First-principles data

compound & symmetry & case & method & result \\
\hline
Zr$_3$Zn$_2$O & P4$_1$32, no. 213 & (001) face, film 5.4 angstroms in thickness & PBEsol & density of states N(E) averaged over approximately E$_F$ ± 0.2 eV 0.845 states/eV per atom \\
Hf$_3$Mo$_2$Pd & Cmmm, no. 65 & (010) face, film 20.6 angstroms in thickness & r2SCAN & density of states N(E) averaged over approximately E$_F$ ± 0.2 eV 0.963 states/eV per atom \\
Nb$_{16}$MoRh$_{15}$ & I4/mmm, no. 139 & - & PBEsol & density of states N(E) averaged over approximately E$_F$ ± 0.4 eV 0.887 states/eV per atom \\
CaCo4Sn6 & - & (001) film, about 9 Å thick (on the ordered crystal's own axes) & r2SCAN & work function Φ 4.68 eV \\